Calculated properties

## gas-phase silylation MoO2(acac)2 + SiH2Cl2 → MoO2(SiHCl2)(acac) + Hacac, Hacac: acetylacetone (enol), acac: acetylacetonate
PBE0-D3(BJ)//ωB97X-D3(BJ) results
remark: not checked against measurements
activation enthalpy at 298 K (from separated reactants, singlet path): 171.6 kJ/mol

## ligand redistribution SiH3N(CH3)2(g) + SiCl(CH3)3(g) → SiH2ClN(CH3)2(g) + SiH(CH3)3(g)
r2SCAN-D4//ωB97X-D3(BJ) results
remark: not checked against measurements
activation enthalpy at 298 K (from separated reactants, singlet path): 149.0 kJ/mol

## gas-phase reaction of MoCl4 with H2S giving the oxidative-addition product MoH(SH)Cl4
r2SCAN-D4//ωB97X-D3(BJ) results
remark: the same calculation in ωB97M-V missed its lab check on activation energies
activation enthalpy at 298 K (from separated reactants, triplet path): 202.9 kJ/mol

## the gas-phase ligand exchange Sb(N(CH3)2)3 + Al(CH3)3 → Sb(N(CH3)2)2(CH3) + Al(N(CH3)2)(CH3)2
ωB97M-V//ωB97X-D3(BJ) results
remark: not checked against measurements
activation enthalpy at 298 K (from separated reactants, singlet path): -14.6 kJ/mol

## the gas-phase protolysis InH2Cl + H2 → InH3 + HCl
r2SCAN-D4//ωB97X-D3(BJ) results
remark: the same calculation in ωB97M-V missed its lab check on activation energies; the saddle lies below the separated products
activation enthalpy at 298 K (from separated reactants, singlet path): 104.5 kJ/mol

## protonolysis reaction AlH(CH3)2 + HN(CH3)2 → Al(N(CH3)2)(CH3)2 + H2 in the gas phase
ωB97M-V//ωB97X-D3(BJ) results
remark: this method missed its lab check on activation energies
activation enthalpy at 298 K (from separated reactants, singlet path): -4.3 kJ/mol

## gas-phase protolysis WHCp2Cl + HCl → WCp2Cl2 + H2
PBE0-D3(BJ)//ωB97X-D3(BJ) results
remark: the same calculation in ωB97M-V missed its lab check on activation energies
activation enthalpy at 298 K (from separated reactants, singlet path): 139.4 kJ/mol

## Ir(acac)(CO)2(g) + PH3(g) → Ir(PH2)(CO)2(g) + Hacac(g), Hacac: acetylacetone (enol), acac: acetylacetonate
ωB97M-V//ωB97X-D3(BJ) results
remark: this method missed its lab check on activation energies; the saddle lies below the separated products
activation enthalpy at 298 K (from separated reactants, singlet path): 64.7 kJ/mol